First-principles data

Formula, Space group, Case, lab value, Theory, Remark, Electron affinity [eV]
3C-SiC(1 1 0) surface, F-43m, "15.4 Å film, hydrogen-capped", -, DFT-PBEsol, -, 3.50
ZrMoTeO8, P3m1, "two-dimensional (2D) nanosheet, 1 layer", -, PBE+D3(BJ), doubtful, 5.76
GeSiO4(0 1 0) surface, Pc, 7.1 Å film, -, DFT-PBEsol, -, 4.95
MgSn2O3(0 1 0) surface, P2_1/m, 4.0 Å film, -, DFT-PBE, -, 2.77
MoSeTe, P-3m1, "two-dimensional (2D) nanosheet, 3 layers", -, DFT-PBE, doubtful, 4.41
WSSe, -, "neutral W vacancy in a sheet, 36-atom cell", -, DFT-PBE, doubtful, 4.79
Ge4S2SeTe, -, two-dimensional (2D) nanosheet, -, PBE+rVV10L, doubtful, 3.34
wurtzite SiGe, P63mc, "(11-20) surface, 7.8 Å film, hydrogen-capped", -, DFT-PBEsol, -, 3.15
α-quartz SiO2(0001) surface, P3_121, 12.9 Å film, "SiO2 (amorphous): electron affinity 0.9 eV (300 K, approximate)", PBE0@PBE, -, 3.83
rhombohedral CrCl3, -, "two-dimensional (2D) nanosheet, 2 layers", -, optB88-vdW, -, 5.05
TiO2(0 0 1) surface, Pnma, 13.5 Å film, TiO2 (phase not stated): electron affinity 3.9 eV, rSCAN, -, 3.97
NaYbS2(11-20) surface, R-3m, 7.8 Å film, -, HSEsol, 4f levels left out, 2.28
InGa2AlP4(0 1 0) surface, Cm, 5.9 Å film, -, PBE0@PBE, -, 4.34
Ag2SnTe3, Imm2, "(100) surface, 4.6 Å film", -, DFT (LDA), -, 4.40
BiInSe3, R3m, "two-dimensional (2D) nanosheet, 2 layers", -, r2SCAN+D4, doubtful, 4.46
Cd3SSeTe, Cm, "(010) surface, 6.5 Å film", -, HSE06@PBE, -, 3.71
Mo2SeSTe2, -, two-dimensional (2D) nanosheet, -, DFT-PBE, doubtful, 3.45
Na2Be2O3, P21/c, "(001) surface, 9.8 Å film", -, HSE06@PBE, -, 1.40
Ga2TeSe, -, "neutral selenium-on-tellurium antisite defect (SeTe) in a sheet, 36-atom cell", -, HSE06@PBE, doubtful, 4.05
YCoO3(11-20) surface, R-3c, 10.7 Å film, -, DFT-PBEsol, -, 5.11
InSb(1 1 0) surface, -, 6.9 Å film, "electron affinity 4.59 eV (single crystal, (110) face, photoelectric threshold minus gap)", LAK, -, 4.27
InGaPAs(11-20) surface, R3m, 8.3 Å film, -, DFT-PBE, -, 3.92
SnSi3, P3m1, "(11-20) surface, 6.1 Å film, hydrogen-capped", -, DFT-HSE06, -, 2.85
Al5PAs3Sb(0 1 0) surface, Cm, 4.1 Å film, -, DFT (LDA), -, 3.81